Calculated properties

superlattice of alternating (001) layers of perovskite SrTiO3 and BaTiO3, 2/2 cation-layer stacking, stress-free; r2SCAN+rVV10 (remark: not checked against measurements); total energy minus the combined energy of 0.5 SrTiO3 and 0.5 BaTiO3, each in the perovskite structure: 16.6 meV per formula unit